{"formula": "Ga₂AlAs₂Sb(100) surface", "sg": "Pmn2₁", "case": "8.2-Å-thick slab", "xc": "HSE06@PBE", "computed smallest direct gap [eV]": 1.662}